{"compound": "rhombohedral COS", "space_group": "R3m", "method": "r2SCAN+D3(BJ)", "volume [Å³ per atom]": 20.8}
{"compound": "monoclinic CsHAs2MoO9", "space_group": "P2_1/c", "method": "r²SCAN", "volume [Å³ per atom]": 16.5}
{"compound": "InGeP", "space_group": "P3m1", "system": "-0.75% biaxial strain in the (0001) plane", "method": "SG4", "volume [Å³ per atom]": 24.2}
{"compound": "Ga2AlPAs2", "space_group": "Imm2", "method": "GFN1-xTB (tight binding)", "volume [Å³ per atom]": 22.8}
{"compound": "tetragonal Pd2PtSc", "space_group": "P4/mmm", "method": "r2SCAN-L", "volume [Å³ per atom]": 16.0}
{"compound": "tetragonal RuTa8", "space_group": "I4/mmm", "system": "-3% biaxial strain parallel to (100)", "method": "GGA-PBEsol", "volume [Å³ per atom]": 16.7}
{"compound": "wolframite-type TaGaO4", "method": "r²SCAN", "volume [Å³ per atom]": 10.7}
{"compound": "orthorhombic AgAuTi2", "space_group": "Pmma", "method": "r²SCAN", "volume [Å³ per atom]": 16.8}